[rev-vdW-DF2] reaction Cu(acac)2* + H* → Cu(acac)* + Hacac* on Al-terminated θ-CuAl2(001), Hacac: acetylacetone (enol), acac: acetylacetonate: ZPE correction to Ea,fwd = -0.09 eV
[DFT (r2SCAN)] Si_2O≡Si dangling bond near the Si(001)/Al2O3 interface, 0.6 Å into the Si from interface 2, the lower (001) face of Si against Al2O3, total charge 0, reaction: Si• + HCl → Si-Cl + H (remark: one path at one site in one model; the released atom ends up bonded, not free; an end point may not be fully relaxed; more than one step, with one saddle converged; the path dips below its start; the path dips below its end; only H's modes are counted; not checked against measurements): change in forward barrier height due to zero-point energy, for hydrogen = -0.034 eV, zero-point energy contribution to the forward reaction barrier for deuterium = -0.024 eV, change in reverse barrier height due to zero-point energy, H case = -0.022 eV, ZPE(transition state) − ZPE(final state) for deuterium = -0.016 eV, zero-point vibrational energy (ZPVE) correction to the energy of reaction, with H = -0.012 eV, ZPE correction to ΔE_rxn with D in place of H = -0.009 eV
[DFT (r2SCAN)] V_O near the a-SiO2/β-Ga2O3(-201) interface, 5.1 Å into the amorphous SiO2 from interface 1, total charge 0, reaction: Si-Si + H2 → Si-H + H-Si (remark: one path at one site in one model; the reactants have a lower arrangement; only H's modes are counted; not checked against measurements): change in forward barrier height due to zero-point energy, for hydrogen = -0.008 eV, zero-point energy contribution to the forward reaction barrier for deuterium = -0.005 eV, change in reverse barrier height due to zero-point energy, H case = -0.108 eV, ZPE(transition state) − ZPE(final state) for deuterium = -0.077 eV, zero-point vibrational energy (ZPVE) correction to the energy of reaction, with H = 0.101 eV, ZPE correction to ΔE_rxn with D in place of H = 0.071 eV
[DFT (r2SCAN)] an O vacancy near the interface of SiO2 on the polar faces of GaN, 2.8 Å into the amorphous SiO2 from interface 2, the N face, (000-1), of GaN against SiO2, total charge 0, reaction: Si-Si + H2 → Si-H + H-Si (remark: one path at one site in one model; only H's modes are counted; not checked against measurements): change in forward barrier height due to zero-point energy, for hydrogen = 0.058 eV, zero-point energy contribution to the forward reaction barrier for deuterium = 0.041 eV, change in reverse barrier height due to zero-point energy, H case = -0.108 eV, ZPE(transition state) − ZPE(final state) for deuterium = -0.076 eV, zero-point vibrational energy (ZPVE) correction to the energy of reaction, with H = 0.166 eV, ZPE correction to ΔE_rxn with D in place of H = 0.117 eV
[DFT (r2SCAN)] regular O atom near the a-SiO2/a-InGaZnO4 interface (model 2), 2.9 Å into the amorphous SiO2 from interface 1, total charge +1, reaction: O-H → H on another O, sought towards the channel's middle (remark: one path at one site in one model; only one step of a longer route, starting from an intermediate; only H's modes are counted; not checked against measurements): change in forward barrier height due to zero-point energy, for hydrogen = -0.133 eV, zero-point energy contribution to the forward reaction barrier for deuterium = -0.094 eV, change in reverse barrier height due to zero-point energy, H case = -0.128 eV, ZPE(transition state) − ZPE(final state) for deuterium = -0.090 eV, zero-point vibrational energy (ZPVE) correction to the energy of reaction, with H = -0.005 eV, ZPE correction to ΔE_rxn with D in place of H = -0.004 eV
[DFT (r2SCAN)] Si DB backed by three Si atoms near the Si(001)/SiO2 interface, 0.7 Å into the Si from interface 2, total charge -1, reaction: Si-H + H in a bond of the channel → bare Si + H2 (remark: one path at one site in one model; the bonds that change differ from those named; only H's modes are counted, with one too many at the saddle; the same calculation in HSE06 missed its lab check): change in forward barrier height due to zero-point energy, for hydrogen = -0.097 eV, zero-point energy contribution to the forward reaction barrier for deuterium = -0.068 eV, change in reverse barrier height due to zero-point energy, H case = 0.004 eV, ZPE(transition state) − ZPE(final state) for deuterium = 0.003 eV, zero-point vibrational energy (ZPVE) correction to the energy of reaction, with H = -0.101 eV, ZPE correction to ΔE_rxn with D in place of H = -0.071 eV
[DFT (r2SCAN)] an O vacancy near the interface of Al2O3 on Al0.25Ga0.75N(0001), 2.7 Å into the amorphous Al2O3 from interface 1, the Ga face, (0001), of Al0.25Ga0.75N against Al2O3, total charge +2, reaction: H in the O vacancy + H on a nearby anion → the vacancy + H2 (remark: one path at one site in one model; the products have a lower arrangement; only H's modes are counted, with one too many at the saddle; not checked against measurements): change in forward barrier height due to zero-point energy, for hydrogen = -0.059 eV, zero-point energy contribution to the forward reaction barrier for deuterium = -0.042 eV, change in reverse barrier height due to zero-point energy, H case = -0.022 eV, ZPE(transition state) − ZPE(final state) for deuterium = -0.016 eV, zero-point vibrational energy (ZPVE) correction to the energy of reaction, with H = -0.037 eV, ZPE correction to ΔE_rxn with D in place of H = -0.026 eV
[DFT (r2SCAN)] O dangling bond (backed by one Si) near the interface of SiO2 on Si0.75Ge0.25(110) strained to Si, 5.7 Å into the amorphous SiO2 from interface 1, total charge 0, reaction: O-H + H′2 → O-H′ + HH′ (remark: one path at one site in one model; only H's modes are counted; the same calculation in HSE06 missed its lab check): change in forward barrier height due to zero-point energy, for hydrogen = -0.046 eV, zero-point energy contribution to the forward reaction barrier for deuterium = -0.032 eV, change in reverse barrier height due to zero-point energy, H case = -0.046 eV, ZPE(transition state) − ZPE(final state) for deuterium = -0.033 eV, zero-point vibrational energy (ZPVE) correction to the energy of reaction, with H = 0.000 eV, ZPE correction to ΔE_rxn with D in place of H = 0.000 eV
[DFT (r2SCAN)] germanium dangling bond with three oxygen neighbors close to the interface of nitrided GeO2 with Ge(001), 5.1 Å into the amorphous GeO2 from interface 1, total charge 0, reaction: Ge• + H2O → Ge-OH + H (remark: one path at one site in one model; the released atom ends up bonded, not free; only H's modes are counted; not checked against measurements): change in forward barrier height due to zero-point energy, for hydrogen = -0.203 eV, zero-point energy contribution to the forward reaction barrier for deuterium = -0.144 eV, change in reverse barrier height due to zero-point energy, H case = -0.071 eV, ZPE(transition state) − ZPE(final state) for deuterium = -0.050 eV, zero-point vibrational energy (ZPVE) correction to the energy of reaction, with H = -0.132 eV, ZPE correction to ΔE_rxn with D in place of H = -0.093 eV
[DFT (r2SCAN)] O vacancy near the interface of SiO2 on polar 4H-SiC surfaces, 5.6 Å into the amorphous SiO2 from interface 2, the C face, (000-1), of 4H-SiC against SiO2, total charge 0, reaction: Si-Si + a free H atom → Si• + H-Si, or a bridge of H (remark: one path at one site in one model; only H's modes are counted; not checked against measurements): change in forward barrier height due to zero-point energy, for hydrogen = 0.023 eV, zero-point energy contribution to the forward reaction barrier for deuterium = 0.016 eV, change in reverse barrier height due to zero-point energy, H case = -0.186 eV, ZPE(transition state) − ZPE(final state) for deuterium = -0.132 eV, zero-point vibrational energy (ZPVE) correction to the energy of reaction, with H = 0.209 eV, ZPE correction to ΔE_rxn with D in place of H = 0.148 eV
[DFT (r2SCAN)] near-interface oxygen vacancy in a-Al2O3/a-SiO2, 0.5 Å into the amorphous SiO2 from interface 1, total charge 0, reaction: the O vacancy + H2 → 2 H on its cations (remark: one path at one site in one model; only H's modes are counted; not checked against measurements): change in forward barrier height due to zero-point energy, for hydrogen = 0.054 eV, zero-point energy contribution to the forward reaction barrier for deuterium = 0.038 eV, change in reverse barrier height due to zero-point energy, H case = -0.097 eV, ZPE(transition state) − ZPE(final state) for deuterium = -0.068 eV, zero-point vibrational energy (ZPVE) correction to the energy of reaction, with H = 0.150 eV, ZPE correction to ΔE_rxn with D in place of H = 0.106 eV
[rev-vdW-DF2] Mo(NH2)(CO)4* → Mo(NH2)(CO)3* + CO* on the Mo/N-terminated β-Mo2N(001) surface (remark: the barrier may be far too high, as the path may not begin at the reactant's lowest pose): ZPE correction to Ea,fwd = -0.04 eV
[DFT (r2SCAN)] a regular O atom near the interface of HfO2 on Si(001), 0.0 Å into the Si from interface 1, the upper (001) face of Si against HfO2, total charge +1, reaction: H in a bond of the channel → H on the interface's O (remark: one path at one site in one model; an end point may not be fully relaxed; the products have a lower arrangement; only H's modes are counted; not checked against measurements): change in forward barrier height due to zero-point energy, for hydrogen = -0.103 eV, zero-point energy contribution to the forward reaction barrier for deuterium = -0.073 eV, change in reverse barrier height due to zero-point energy, H case = -0.186 eV, ZPE(transition state) − ZPE(final state) for deuterium = -0.131 eV, zero-point vibrational energy (ZPVE) correction to the energy of reaction, with H = 0.083 eV, ZPE correction to ΔE_rxn with D in place of H = 0.059 eV